PBE0-D3(BJ)/SMD//B3LYP-D4 gives the aqueous reaction H2O + Si(OH)3(GeH3) → Si(OH)4 + GeH4 (undissociated molecules at 1 mol/L in pure water, no explicit solvent) (remark: checked against only a few measurements) a ΔG_rxn at 25 °C of -96.2 kJ/mol.

LC-ωPBE-D3(BJ)/SMD//B3LYP-D4 predicts that the reaction of Si(OH)2(CH3)(NHSiH3) with HF in water to give SiF(OH)2(CH3) and SiH3(NH2) (undissociated solutes at 1 mol L⁻¹ in pure water, no explicit solvent molecules) (remark: checked against only a few measurements; the continuum hydrates HF too weakly) has a ΔG_rxn at 25 °C of -72.3 kJ/mol.

DLPNO-CCSD(T)/CBS//B3LYP-D4 plus ωB97M-V/SMD solvation gives the solution-phase reaction H3PO4 + SiF(OH)3 → H2O + SiF(OH)2(OP(O)(OH)2) with water as the solvent (undissociated solutes at 1 mol L⁻¹ in pure water, no explicit solvent molecules) (remark: checked against only a few measurements) a ΔG_rxn at 25 °C of 11.7 kJ/mol.

ωB97M-V/SMD//B3LYP-D4 gives the transformation of Ge(OH)3(OGe(OH)3) into GeCl(OH)3 and Ge(OH)4 by reaction with HCl under aqueous conditions (undissociated solutes at 1 mol L⁻¹ in pure water, no explicit solvent molecules) (remark: checked against only a few measurements) a ΔG_rxn at 25 °C of -33.8 kJ/mol and a change in electronic energy on reaction of -27.5 kJ/mol.

DLPNO-CCSD(T)/CBS//B3LYP-D4 plus ωB97M-V/SMD solvation gives HCl + Zn(OH)(OGa(OH)2(H2O))(H2O)2 → Ga(OH)3(H2O) + ZnCl(OH)(H2O)2 in aqueous solution (undissociated solutes at 1 mol L⁻¹ in pure water, no explicit solvent molecules) (remark: checked against only a few measurements) a ΔG_rxn at 25 °C of -43.0 kJ/mol.

r2SCAN-D4/SMD//B3LYP-D4 gives the reaction of HF with SiH(NH2)2(SiH3) in water to give SiHF(NH2)2 and SiH4 (undissociated solutes at 1 mol L⁻¹ in pure water, no explicit solvent molecules) (remark: checked against only a few measurements; the continuum hydrates HF too weakly) a ΔG_rxn at 25 °C of -164.9 kJ/mol.

ωB97M-V/C-PCM//B3LYP-D4 gives the aqueous reaction H2SO4 + Zn(OH)(OZn(OH)(H2O)2)(H2O)2 → Zn(OH)(OS(O)2(OH))(H2O)2 + Zn(OH)2(H2O)2 (undissociated solutes at 1 mol L⁻¹ in pure water, no explicit solvent molecules) (remark: checked against only a few measurements) a ΔG_rxn at 25 °C of -47.1 kJ/mol.

ωB97M-V/C-PCM//B3LYP-D4 gives the reaction of H2O2 with Si(GeH3)(SiH3)2(SiH2OH) in water to give H2O and Si(GeH3)(SiH3)2(OSiH2OH) (undissociated solutes at 1 mol L⁻¹ in pure water, no explicit solvent molecules) (remark: checked against only a few measurements) a ΔG_rxn at 25 °C of -501.4 kJ/mol.

LC-ωPBE-D3(BJ)/SMD//B3LYP-D4 gives the reaction of H2O2 with SiH(OH)2(GeH3) in water to give H2O and Si(OH)3(GeH3) (undissociated solutes at 1 mol L⁻¹ in pure water, no explicit solvent molecules) (remark: checked against only a few measurements) a ΔG_rxn at 25 °C of -447.9 kJ/mol.

PBE0-D3(BJ)/SMD//B3LYP-D4 predicts that the transformation of Si(OH)3(OSiF2(OH)) into SiF3(OH) and Si(OH)4 by reaction with HF under aqueous conditions (undissociated solutes at 1 mol L⁻¹ in pure water, no explicit solvent molecules) (remark: checked against only a few measurements; the continuum hydrates HF too weakly) has a ΔG_rxn at 25 °C of -21.0 kJ/mol.

ωB97M-V/SMD//B3LYP-D4 gives the aqueous reaction H2O2 + Sc(OH)2(OSc(OH)2(H2O))(H2O) → Sc(OH)2(OOH)(H2O) + Sc(OH)3(H2O) (undissociated molecules at 1 mol/L in pure water, no explicit solvent) (remark: checked against only a few measurements) a ΔG_rxn at 25 °C of 21.9 kJ/mol and a change in electronic energy on reaction of 30.1 kJ/mol.

r2SCAN-D4/SMD//B3LYP-D4 predicts that the reaction of H2O with GeH2F(SiH3) in water to give H2 and GeHF(OH)(SiH3) (undissociated solutes at 1 mol L⁻¹ in pure water, no explicit solvent molecules) (remark: checked against only a few measurements) has a ΔG_rxn at 25 °C of -26.6 kJ/mol.

DLPNO-CCSD(T)/CBS//B3LYP-D4 plus ωB97M-V/SMD solvation gives the aqueous reaction H3PO4 + Ga(OH)2(OGaF2(H2O))(H2O) → P(O)(OH)2(OGaF2(H2O)) + Ga(OH)3(H2O) (undissociated solutes at 1 mol L⁻¹ in pure water, no explicit solvent molecules) (remark: checked against only a few measurements) a ΔG_rxn at 25 °C of 6.5 kJ/mol.

LC-ωPBE-D3(BJ)/SMD//B3LYP-D4 gives the aqueous reaction HCl + Zn(OH)(OIn(OH)2(H2O))(H2O)2 → InCl(OH)2(H2O) + Zn(OH)2(H2O)2 (undissociated molecules at 1 mol/L in pure water, no explicit solvent) (remark: checked against only a few measurements) a ΔG_rxn at 25 °C of -26.0 kJ/mol.

PBE0-D3(BJ)/SMD//B3LYP-D4 predicts that the reaction of CH3C(O)OOH with SiHF(SiH3)2 in water to give CH3COOH and SiHF(SiH3)(OSiH3) (undissociated solutes at 1 mol L⁻¹ in pure water, no explicit solvent molecules) (remark: checked against only a few measurements) has a ΔG_rxn at 25 °C of -501.8 kJ/mol.

ωB97M-V/SMD//B3LYP-D4 predicts that the reaction of Cl2 with Si(OH)2(GeH3)2 in water to give SiCl(OH)2(GeH3) and GeH3Cl (undissociated solutes at 1 mol L⁻¹ in pure water, no explicit solvent molecules) (remark: checked against only a few measurements) has a ΔG_rxn at 25 °C of -364.3 kJ/mol and a change in electronic energy on reaction of -365.4 kJ/mol.

r2SCAN-D4/SMD//B3LYP-D4 gives the aqueous reaction HF + Si(OH)(OSiH3)(NHSiH3)2 → SiH3(OH) + SiF(OH)(NHSiH3)2 (undissociated molecules at 1 mol/L in pure water, no explicit solvent) (remark: checked against only a few measurements; the continuum hydrates HF too weakly) a ΔG_rxn at 25 °C of -33.0 kJ/mol.

r2SCAN-D4/SMD//B3LYP-D4 predicts that the aqueous reaction H2O + H14OSi9 (SMILES O[Si]12[SiH2][SiH]3[SiH2][SiH]([SiH2][SiH]1[SiH2]3)[SiH2]2) → H16O2Si9 (SMILES O[Si]1(O)[SiH2][SiH]2[SiH2][SiH2][SiH2][SiH]([SiH2]2)[SiH2]1) (undissociated solutes at 1 mol L⁻¹ in pure water, no explicit solvent molecules) (remark: checked against only a few measurements) has a ΔG_rxn at 25 °C of -71.1 kJ/mol.

PBE0-D3(BJ)/SMD//B3LYP-D4 gives the reaction of H2O with SiH(OH)(SiH3)2 in water to give SiH(OH)2(SiH3) and SiH4 (undissociated solutes at 1 mol L⁻¹ in pure water, no explicit solvent molecules) (remark: checked against only a few measurements) a ΔG_rxn at 25 °C of -87.0 kJ/mol.

PBE0-D3(BJ)/SMD//B3LYP-D4 predicts that the aqueous reaction H3PO4 + Zn(OH)(OIn(OH)2(H2O))(H2O)2 → P(O)(OH)2(OIn(OH)2(H2O)) + Zn(OH)2(H2O)2 (undissociated solutes at 1 mol L⁻¹ in pure water, no explicit solvent molecules) (remark: checked against only a few measurements) has a ΔG_rxn at 25 °C of 18.5 kJ/mol.

ωB97M-V/SMD//B3LYP-D4 predicts that the reaction of H2O with SiCl(SiH3)3 in water to give HCl and Si(OH)(SiH3)3 (undissociated solutes at 1 mol L⁻¹ in pure water, no explicit solvent molecules) (remark: checked against only a few measurements) has a ΔG_rxn at 25 °C of 22.1 kJ/mol and a change in electronic energy on reaction of 36.6 kJ/mol.

DLPNO-CCSD(T)/CBS//B3LYP-D4 plus ωB97M-V/SMD solvation gives the aqueous reaction H2O2 + H16OSi10 (SMILES O[SiH]1[SiH]2[SiH2][SiH]3[SiH2][SiH]([SiH2]2)[SiH2][SiH]1[SiH2]3) → H2O + H16O2Si10 (SMILES O[Si]1(O)[SiH]2[SiH2][SiH]3[SiH2][SiH]([SiH2]2)[SiH2][SiH]1[SiH2]3) (undissociated molecules at 1 mol/L in pure water, no explicit solvent) (remark: checked against only a few measurements) a ΔG_rxn at 25 °C of -441.9 kJ/mol.

PBE0-D3(BJ)/SMD//B3LYP-D4 predicts that the Si(OH)3(OB(OH)2) → Si(OH)3(OP(O)(OH)2) step in water (H3PO4 consumed, B(OH)3 produced) (undissociated solutes at 1 mol L⁻¹ in pure water, no explicit solvent molecules) (remark: checked against only a few measurements) has a ΔG_rxn at 25 °C of -4.5 kJ/mol.

PBE0-D3(BJ)/SMD//B3LYP-D4 predicts that the aqueous reaction H2O + Ge(OH)3(SnH3) → Ge(OH)4 + SnH4 (undissociated molecules at 1 mol/L in pure water, no explicit solvent) (remark: checked against only a few measurements) has a ΔG_rxn at 25 °C of 12.8 kJ/mol.

ωB97M-V/C-PCM//B3LYP-D4 gives the reaction of H2O with Ge(OH)(SiH3)3 in water to give Ge(OH)2(SiH3)2 and SiH4 (undissociated solutes at 1 mol L⁻¹ in pure water, no explicit solvent molecules) (remark: checked against only a few measurements) a ΔG_rxn at 25 °C of -27.4 kJ/mol.

LC-ωPBE-D3(BJ)/SMD//B3LYP-D4 predicts that the reaction of HF with GeH(OH)(GeH3)2 in water to give H2O and GeHF(GeH3)2 (undissociated solutes at 1 mol L⁻¹ in pure water, no explicit solvent molecules) (remark: checked against only a few measurements; the continuum hydrates HF too weakly) has a ΔG_rxn at 25 °C of -32.4 kJ/mol.

DLPNO-CCSD(T)/CBS//B3LYP-D4 plus ωB97M-V/SMD solvation predicts that the aqueous reaction HCl + Sn(OH)3(OSn(OH)3) → SnCl(OH)3 + Sn(OH)4 (undissociated molecules at 1 mol/L in pure water, no explicit solvent) (remark: checked against only a few measurements) has a ΔG_rxn at 25 °C of -60.8 kJ/mol.

r2SCAN-D4/SMD//B3LYP-D4 gives the aqueous reaction H2F2O2Si2 (SMILES F[Si]1(F)O[SiH2]O1) + H2O → SiF2(OH)(OSiH2OH) (undissociated molecules at 1 mol/L in pure water, no explicit solvent) (remark: checked against only a few measurements) a ΔG_rxn at 25 °C of -110.7 kJ/mol.

r2SCAN-D4/SMD//B3LYP-D4 predicts that the reaction of HF with GeF(SiH3)3 in water to give GeF2(SiH3)2 and SiH4 (undissociated solutes at 1 mol L⁻¹ in pure water, no explicit solvent molecules) (remark: checked against only a few measurements; the continuum hydrates HF too weakly) has a ΔG_rxn at 25 °C of -50.8 kJ/mol.

ωB97M-V/C-PCM//B3LYP-D4 predicts that the aqueous reaction SiF2(NH2)(N(SiH3)2) + H3PO4 → SiF2(NH2)(OP(O)(OH)2) + SiH3(NHSiH3) (undissociated solutes at 1 mol L⁻¹ in pure water, no explicit solvent molecules) (remark: checked against only a few measurements) has a ΔG_rxn at 25 °C of -30.3 kJ/mol.

DLPNO-CCSD(T)/CBS//B3LYP-D4 plus ωB97M-V/SMD solvation predicts that the aqueous reaction HF + SiHF2(SiH3) → SiF3(SiH3) + H2 (undissociated molecules at 1 mol/L in pure water, no explicit solvent) (remark: checked against only a few measurements; the continuum hydrates HF too weakly) has a ΔG_rxn at 25 °C of -121.9 kJ/mol.

r2SCAN-D4/SMD//B3LYP-D4 predicts that the aqueous reaction H3PO4 + Mo(O)2(OH)(OMo(O)2(OH)) → P(O)(OH)2(OMo(O)2(OH)) + Mo(O)2(OH)2 (undissociated molecules at 1 mol/L in pure water, no explicit solvent) (remark: checked against only a few measurements) has a ΔG_rxn at 25 °C of 13.8 kJ/mol.